Simulation summary

| Formula | Case | Functional | Remark | Result |
|---|---|---|---|---|
| SiClF₃ adsorbed on Ti₅Si₃(0001) exposing both Si and Ti atoms | - | optB88-vdW//rev-vdW-DF2 | the same calculation in rev-vdW-DF2 missed its lab check; the program warned about an electronic state; some starts fell apart, so it may be short-lived | adsorbate binding energy (negative = attractive) -1.86 eV; formation energy w.r.t. HF(g) + SiH₄(g) + HCl(g) + H₂(g) -6.68 eV |
| gas-phase reaction [MoOF4]2 → 2 MoOF4 | - | a collision-limit estimate on r2SCAN-D4//PBE0-D3(BJ) | not checked against measurements; at the collision or kT/h limit | upper-bound log10 k(p→∞) at 300 °C, with k in s⁻¹ 13.1; upper-bound log10 k(p→∞) at 400 °C, with k in s⁻¹ 13.1 |
| bare monoclinic WO3(001) | ordered monolayer of the carboxylic acid C9H18O2 (R-COOH → RCOO* + H*, R = octyl, H* on a surface anion), 1.84 molecules per nm², 1 per cell | r2SCAN+rVV10 on rev-vdW-DF2 geometries | this kind of calculation missed its lab check; such changes were mostly too negative; protons moved, so the layer isn't quite the equation's product | ΔΦ (vacuum level shift, no band bending) -1.31 eV |
| pristine NiAl(110) | C atom (bonded to N and 2 C; 3.8 Å above the adsorbate-free surface's top heavy atom) of intact adsorbed benzotriazole, adsorption density 1.08 nm⁻² | RPBE ΔSCF on r2SCAN+rVV10 geometries | not checked against measurements | core-level C 1s binding-energy shift (relative to C bonded to N and 2 C in gaseous benzotriazole, 1.36, 1.39 and 1.41 Å from its heavy neighbours, after adding the adsorbate-free surface's work function) -0.75 eV |